DFT results

When perovskite-type PbTiO3 (epitaxial (001) film, -1% in-plane biaxial strain, P4mm symmetry, axes a_pc ≤ b_pc) is calculated with PBEsol on r2SCAN+rVV10 geometries (remark: not checked against measurements; functionals give different space groups), the a-axis Born effective charge averaged over the Pb atoms is 3.75 e, the ⟨Z*_bb⟩ of Pb is 3.75 e, the ⟨Z*_cc⟩ of Pb is 3.48 e, the a-axis Born effective charge averaged over the Ti atoms is 6.23 e, the ⟨Z*_bb⟩ of Ti is 6.23 e and the ⟨Z*_cc⟩ of Ti is 5.56 e.